Simulation summary

ruthenium metal [P6$_3$/mmc, No. 194], ordered alloy with scandium at a site fraction x = 1/16 on the ruthenium sublattice, neutral Ru$_{15}$Sc supercell, space group P$\bar{6}$m2, uniaxial tension along [0001], all other stress components relaxed by DFT-PBEsol (remark: not checked against measurements; earlier instabilities weren't tested; the pure host has one before its peak) → ideal tensile strength (first maximum of the true stress) 33.9 GPa, engineering strain corresponding to the ideal tensile strength 13.6 %, relative change in theoretical tensile strength σ$_{th}$ vs. the pure host -28.8 %
molybdenum [Im$\bar{3}$m, No. 229], ordered alloy with phosphorus at a site fraction x = 1/16 on the molybdenum sublattice, neutral Mo$_{15}$P supercell, space group Pm-3m, uniaxial tension along [100], transverse stresses relaxed by RPBE (remark: not checked against measurements; earlier instabilities weren't tested) → ideal tensile strength (first maximum of the true stress) 21.7 GPa, engineering strain corresponding to the ideal tensile strength 12.5 %, relative change in theoretical tensile strength σ$_{th}$ vs. the pure host -20.9 %
RuSi [Pm-3m], in tension along [210], other stresses relaxed by DFT-PBEsol (remark: the same calculation in r2SCAN missed its lab check; in r2SCAN an instability sets in before the peak) → ideal tensile strength (first maximum of the true stress) 29.4 GPa
niobium trialuminide [I4/mmm, No. 139], D0₂₂, uniaxial tension along [101], other stresses relaxed by DFT-PBEsol (remark: the same calculation in r2SCAN missed its lab check) → ideal tensile strength (first maximum of the true stress) 21.1 GPa